crystal  case  method  remark  monolayer thickness (from the uncoated surface's top atom to the molecules', not counting H) [Å]
W(110) (clean surface)  ordered monolayer of the phosphonic acid C2H7O3P (R-PO(OH)2 → RPO3H* + ½ H2, R = ethyl), 3.54 molecules per nm², 1 per cell  rev-vdW-DF2  this kind of calculation missed its lab check  4.5
H-terminated Si(111) (one H per surface Si atom)  ordered monolayer of the alkene C10H20 (Si-H* + R-CH=CH2 → Si-CH2CH2R*, R = octyl), 3.13 molecules per nm², 2 per cell  rev-vdW-DF2  this kind of calculation missed its lab check  8.6
pristine (001) facet of monoclinic-phase WO3  ordered monolayer of the carboxylic acid C19H38O2 (R-COOH → RCOO* + H*, R = octadecyl, H* on a surface anion), 3.69 molecules per nm², 2 per cell  rev-vdW-DF2  this kind of calculation missed its lab check; protons moved, so the layer isn't quite the equation's product  16.0
bare anatase TiO2(101)  ordered monolayer of the phosphonic acid C18H39O3P (R-PO(OH)2 → RPO3H* + H*, R = octadecyl, H* on a surface anion), 2.58 molecules per nm², 1 per cell  rev-vdW-DF2  this kind of calculation missed its lab check  12.7
α-cristobalite SiO2(101) with 4.9 single silanols per nm²  ordered monolayer of the aminosilane C10H17NSi (O-H* + R-SiMe2(NMe2) → O-SiMe2R* + HNMe2, R = phenyl), 2.45 molecules per nm², 2 per cell  rev-vdW-DF2  this kind of calculation missed its lab check  4.8
pristine (001) facet of monoclinic-phase HfO2  ordered monolayer of the carboxylic acid C5H10O2 (R-COOH → RCOO* + H*, R = butyl, H* on a surface anion), 3.79 molecules per nm², 1 per cell  rev-vdW-DF2  this kind of calculation missed its lab check; includes a rearrangement of the surface  4.5
Ag(111) (clean surface)  ordered monolayer of the thiol C8H18S (R-SH → RS* + ½ H2, R = octyl), 3.97 molecules per nm², 2 per cell  rev-vdW-DF2  this kind of calculation missed its lab check; without the metal adatoms that real thiolates bind  8.9
pristine α-Al2O3(0001)  ordered monolayer of the thiol C6HF5S (R-SH → RS* + H*, R = pentafluorophenyl, H* on a surface anion), 2.56 molecules per nm², 1 per cell  rev-vdW-DF2  this kind of calculation missed its lab check  5.5
Ta(110) (clean surface)  ordered monolayer of the carboxylic acid C5H10O2 (R-COOH → RCOO* + ½ H2, R = butyl), 3.72 molecules per nm², 2 per cell  rev-vdW-DF2  this kind of calculation missed its lab check; a carboxylate has bent over, and binds through its carbon too  5.9
Au(111) (clean surface)  ordered monolayer of the phosphonic acid C12H27O3P (R-PO(OH)2 → RPO3H* + ½ H2, R = dodecyl), 4.58 molecules per nm², 1 per cell  rev-vdW-DF2  this kind of calculation missed its lab check; without the herringbone reconstruction  15.3
unmodified TiN (100) surface  ordered monolayer of the carboxylic acid C9H18O2 (R-COOH → RCOO* + ½ H2, R = octyl), 3.2 molecules per nm², 2 per cell  rev-vdW-DF2  this kind of calculation missed its lab check  8.9
Ir(111) (clean surface)  ordered monolayer of the carboxylic acid C19H38O2 (R-COOH → RCOO* + ½ H2, R = octadecyl), 5.24 molecules per nm², 1 per cell  rev-vdW-DF2  this kind of calculation missed its lab check  24.7
pristine (-111) facet of monoclinic-phase ZrO2  ordered monolayer of the carboxylic acid C19H38O2 (R-COOH → RCOO* + H*, R = octadecyl, H* on a surface anion), 4.51 molecules per nm², 2 per cell  rev-vdW-DF2  this kind of calculation missed its lab check  19.0
unmodified Cu2O (111) surface  ordered monolayer of the sulfonic acid C10H5F17O3S (R-SO3H → RSO3* + H*, R = 1H,1H,2H,2H-perfluorodecyl, H* on a surface anion), 1.61 molecules per nm², 1 per cell  rev-vdW-DF2  this kind of calculation missed its lab check; a non-stoichiometric surface may be more stable; includes a rearrangement of the surface  8.8
bare Co(0001)  ordered monolayer of the alcohol C8H18O (R-OH → RO* + ½ H2, R = octyl), 4.76 molecules per nm², 1 per cell  rev-vdW-DF2  this kind of calculation missed its lab check  9.8
Ru(0001) (clean surface)  ordered monolayer of the phosphonic acid C8H19O3P (R-PO(OH)2 → RPO3H* + ½ H2, R = octyl), 3.97 molecules per nm², 1 per cell  rev-vdW-DF2  this kind of calculation missed its lab check  10.3